{"formula": "C at the Σ5 (001) twist grain boundary in fcc Cu", "case": "interstitial, 1.56 solute atoms per nm²", "xc": "r2SCAN", "remark": "the solute changed the boundary's structure", "minimum C-Cu distance [Å]": 2.05, "Q_Bader of solute C [e]": -1.06, "change in grain boundary normal expansion with respect to the clean boundary [Å]": 0.06}